DFT results

| compound | symmetry | functional | theoretical offset of the absorption onset above the band gap [eV] | photon energy hν at the 10 per micron onset of direct absorption [eV] | absorption coefficient at 589 nm from direct transitions [per μm] | η_max of an ideal 0.5 μm thick solar cell (direct transitions only) [%] |
|---|---|---|---|---|---|---|
| RaRu2O6 | P-31m | r²SCAN shifted to the HSE06 gap | 0.16 | 2.72 | 0.00 | 14.4 |